ωB97M-V without VV10//ωB97X-D3(BJ) run on gaseous PMe2(SiMe3), name: dimethyl(trimethylsilyl)phosphine (remark: not checked against measurements) finished: isotropic static electronic polarizability = 17.7 Å^3
ωB97M-V without VV10//ωB97X-D3(BJ) run on gaseous Sb(tBu)Cl2, name: (tert-butyl)dichloroantimony (remark: not checked against measurements) finished: isotropic static electronic polarizability = 17.8 Å^3